{"formula": "AlZnAsS (11-20) surface", "sg": "R3m", "case": "AlZnAsS termination above AlZnAsS, from the bulk band edges", "xc": "HSE06 hybrid DFT", "ionization energy [eV]": 5.8}
{"formula": "Fe8N", "sg": "I4/mmm", "case": "(101) surface, ending in half a plane of N over 3 Fe", "xc": "r2SCAN meta-GGA", "surface energy [J/m²]": 2.4}
{"formula": "BeCdS2", "sg": "Pna2_1", "case": "interstitial Cd (Cd_i), Δμ at the growth limit of lowest defect ΔHf", "xc": "r2SCAN with HSE06 band edges", "formation energy with Fermi level in mid gap [eV]": 2.86}
{"formula": "In4CuEu (001) surface", "sg": "Cmcm", "case": "EuCuIn termination above In", "xc": "r2SCAN meta-GGA", "work function [eV]": 3.2}
{"formula": "SrBe3O4", "sg": "P-62c", "case": "interstitial O", "xc": "DD-RSH-CAM", "transition level above valence band (+1/0) [eV]": 1.66, "transition level below conduction band (+1/0) [eV]": 6.05, "transition level above valence band (0/-1) [eV]": 3.42, "transition level below conduction band (0/-1) [eV]": 4.30, "transition level above valence band (-1/-2) [eV]": 3.67, "transition level below conduction band (-1/-2) [eV]": 4.04}
{"formula": "Zn3CdO4 (100) surface", "sg": "Pmn2_1", "case": "CdZnO2 termination above O, from the bulk band edges", "xc": "HSE06 hybrid DFT", "ionization energy [eV]": 6.4}
{"formula": "BiSrBa3O6", "sg": "R-3", "case": "neutral Bi vacancy (VBi), Bi-rich growth, Wyckoff site 3b at x = 0, y = 0, z = 0.5", "xc": "r2SCAN meta-GGA", "formation energy [eV]": 1.6}
{"formula": "Ni0.75Pt0.25Si", "sg": "Pnma", "case": "random-alloy phase", "xc": "r2SCAN meta-GGA", "volume [Å³ per atom]": 13}
{"formula": "HgMg3Se4", "sg": "Pmn2_1", "case": "Se on the Hg site (SeHg)", "xc": "r2SCAN+rVV10 with HSE06 band edges", "unpaired electrons (charge +2)": 0.00, "unpaired electrons (charge +1)": 1, "unpaired electrons (charge 0)": 0.00, "unpaired electrons (charge -2)": 0.00}
{"formula": "VCuO4", "sg": "Imma", "case": "neutral Cu vacancy (Vac_Cu), Cu-rich", "xc": "r2SCAN+rVV10", "formation energy [eV]": 3.8}
{"formula": "C6H6CuN5 (001) surface", "sg": "Pmmn", "case": "N termination above 2 C, 2 N (out of N2H2), 2 H (out of N2H2), Cu, C2H4 and 2 N, from the bulk band edges", "xc": "HSE06 hybrid DFT", "ionization energy [eV]": 6.8}
{"formula": "MoWS4 (010) surface", "sg": "Amm2", "case": "2 S termination above WMo, from the bulk band edges", "xc": "r2SCAN+rVV10", "ionization energy [eV]": 5.4}
{"formula": "zinc-blende AlAs", "case": "O on the As site (OAs)", "xc": "r2SCAN with HSE06 band edges", "unpaired electrons (charge +1)": 0.00, "unpaired electrons (charge 0)": 1, "unpaired electrons (charge -1)": 0.00}
{"formula": "Y4GeN3", "sg": "P6_3/mmc", "xc": "r2SCAN meta-GGA", "formation energy [eV per atom]": -1.6}
{"formula": "AgCu2PS4", "sg": "Pmn21", "case": "Zn on Cu's site", "xc": "r2SCAN with HSE06 band edges", "unpaired electrons (charge +1)": 0.00, "unpaired electrons (charge 0)": 1, "unpaired electrons (charge -1)": 0.00}
{"formula": "low quartz (SiO2)", "case": "B on the Si site paired with Hf on the Si site (BSi–HfSi)", "xc": "HSE06 hybrid DFT", "remark": "the host may rearrange around B_Si–Hf_Si(+1)", "binding energy (positive if they attract) (B_Si(+1) + Hf_Si(0) → B_Si–Hf_Si(+1)) [eV]": 0.52}
{"formula": "Ta0.5V0.5Si2", "sg": "P6_222", "case": "random-alloy phase", "xc": "r2SCAN meta-GGA", "formation energy [eV per atom]": -0.4}
{"formula": "RhSF", "sg": "P3m1", "case": "Ni on the Rh site (NiRh)", "xc": "r2SCAN+rVV10 with HSE06 band edges", "remark": "further charges may be stable", "emission width at 300 K (hole capture at charge -1) [eV]": 0.29}
{"formula": "C15 HfFe2", "sg": "Fd-3m", "case": "(111) surface, ending in 3 Fe over Hf", "xc": "r2SCAN meta-GGA", "work function [eV]": 4.3}
{"formula": "Ca2Ti7O16", "sg": "R-3", "case": "(0001) surface, ending in 3 O over 3 Ti, from the bulk band edges", "xc": "r2SCAN meta-GGA", "ionization energy [eV]": 7.5}
{"formula": "Hf4ScN5", "sg": "R-3m", "xc": "r2SCAN meta-GGA", "nearest neighbours (Hf–N) [Å]": 2.24, "nearest neighbours (Sc–N) [Å]": 2.27}
{"formula": "4H-SiC", "case": "Ca on the C site (CaC), Wyckoff site 2b, x = 1/3, y = 2/3, z = 0.44", "xc": "r2SCAN with HSE06 band edges", "zero phonon line (electron capture at charge +3) [eV]": 2.08, "relaxation energy (electron capture at charge +3) [eV]": 0.15, "emission peak if radiative (electron capture at charge +3) [eV]": 1.93, "emission width at 300 K (electron capture at charge +3) [eV]": 0.21}
{"formula": "SnZn2Se4", "sg": "I-4", "case": "Sn vacancy (VSn)", "xc": "r2SCAN+rVV10 with HSE06 band edges", "remark": "further charges may be stable", "zero phonon line (hole capture at charge 0) [eV]": 1.03, "relaxation energy (hole capture at charge 0) [eV]": 0.45, "emission peak if radiative (hole capture at charge 0) [eV]": 0.57, "emission width at 300 K (hole capture at charge 0) [eV]": 0.37}
{"formula": "Bi5Nb3O15", "sg": "Pnc2", "case": "(010) surface, ending in O over half a plane of O and O, from the bulk band edges", "xc": "r2SCAN+rVV10", "electron affinity [eV]": 5.2}